First-principles data

According to HSE06@PBE, WMoO6 (P4cc) (at a pressure of 5 GPa) has a theoretical direct band gap of 2.562 eV.
At the DFT-PBE level, Pb4SSe2Te (C2/m) (+1% [010] uniaxial strain) shows a hole effective mass (harmonic mean over directions) of 0.117 m_e, a ΔE vs. the undeformed cell of 0.514 meV atom⁻¹ and a uniaxial tensile stress (negative in compression) of 0.536 GPa.
At the PBE+D4 level, Ga2SeS (P3m1) (P3m1 order with 33% unlike pairs) (remark: doubtful: it includes the strain energy of another functional's geometry) shows a total energy minus that of the P-6m2 configuration in which 33% of pairs are unlike of -0.578 meV atom⁻¹.
At the DFT-PBEsol level, PbGe (F-43m) shows a mass per unit volume of 7.402 g cm⁻³, an average nearest-neighbor distance of 2.732 Å, a cell length a of 6.309 Å and an average Pb-site bond length (4 nearest neighbors) of 2.732 Å.
According to PBE+D3(BJ), 1T-SnSe2 (P-3m1) (-0.75% uniaxial strain along [1-100]) (remark: without LO-TO splitting) has a highest phonon wavenumber at q = 0 (without LO–TO splitting) of 242 cm^-1.
At the DFT-PBEsol level, Hg3S2Se (P31m) (with the lattice vectors of Cd3S2Se) shows an average nearest-neighbor distance of 2.541 Å and an average Hg-site bond length (4 nearest neighbors) of 2.564 Å.
At the MACE-MPA-0 (machine-learned potential) level, perovskite Sc3AlN shows a bulk modulus K of 105 GPa.
At the DFT-PBEsol level, Ni3Ag3Sn2 (Pmm2) shows a density of electronic states g(E) within roughly 0.2 eV on either side of the Fermi level of 0.585 states/eV per atom.